[N12] Ba2H2Br3Cl (Pm): mean atomic volume = 28 A^3/atom
[HSEsol] In2AlN3 (P-3m1): calculated lowest direct bandgap = 2.244 eV
[PET-OMAD-S (machine-learned potential)] Na3ScO3 (Pm-3m): Voigt–Reuss–Hill shear modulus = 62.21 GPa, Young's modulus E in the Hill approximation = 153.3 GPa, second-order elastic constant C11 = 195.2 GPa, second-order elastic constant C12 = 45.32 GPa, second-order elastic constant C44 = 54.92 GPa, ν (Hill average) = 0.232
[r2SCAN] MgZnGeSiP4 (I-4): direction-averaged hole mass m_h (harmonic mean) = 0.342 m₀, highest Γ-point phonon frequency of the simulation cell = 460.8 cm⁻¹, Zn2GeSiP4–Mg2GeSiP4 mixing energy (I-4 endmembers as reference) = 17.25 meV/atom
[AM05] Nb2W3Mo4 (P-3m1): D(E) averaged from about 0.2 eV below to about 0.2 eV above E_F = 0.483 states/eV per atom
[r2SCAN] hcp Ru (P63/mmc), -1% uniaxial strain along [1-100]: D(E) averaged from about 0.2 eV below to about 0.2 eV above E_F = 0.771 states/eV per atom, average band velocity magnitude at E_F = 6.801 10⁵ m/s, total energy per atom referenced to zero strain = 2.116 meV/atom, uniaxial stress (tension positive) = -5.394 GPa
[PET-MAD-S 1.6 (machine-learned potential)] Be3Zn3SeTe5 (P3m1): second-order elastic constant C44 = 26.70 GPa, ν (Hill average) = 0.252, polycrystalline longitudinal elastic wave velocity v_l = 4.218 km/s, aggregate shear-wave velocity V_S = 2.430 km/s, elastic Debye temperature θ_D = 275.9 K
[HISS+SOC] In3GaAsPSb2 (Cm): direction-averaged hole mass m_h (harmonic mean) = 0.085 m₀, In3GaAs2Sb2–In3GaP2Sb2 mixing energy (Cm endmembers as reference) = -0.715 meV/atom